Compound  Symmetry  System  Functional  Formation energy (E_F = E_g/2) [eV]
Si2Se  Cmcm  fluorine on the selenium site, Δμ at the growth limit of lowest defect ΔH_f  r²SCAN+rVV10 with HSE06 band edges  1.66